First-principles data

surface reaction CH2C(C)CHO* + O* ⟶ CH2C(C)CO* + OH* on the Ru(10-15) slab | rev-vdW-DF2 (remark: not checked against measurements) | reaction energy (each species adsorbed separately): 0.24 eV
amorphous InGaZnO4 of low density (5.53 g/cm³), H atom (neighbours Zn at 1.63 Å (which has 4 O), In at 1.98 Å (4 O); nearest O at 2.49 and 2.56 Å) at interstitial H (charge -1; as H on metal; nearest metals Zn at 1.6 Å, In at 2.0 Å, Zn at 3.2 Å, Zn at 3.3 Å and In at 3.7 Å) | r²SCAN (remark: such values missed their lab check, which had only other elements; a learned potential made the glass; usually not the lowest form at this charge) | quadrupole coupling C_Q of ²H: 0.049 MHz | field-gradient asymmetry η: 0.60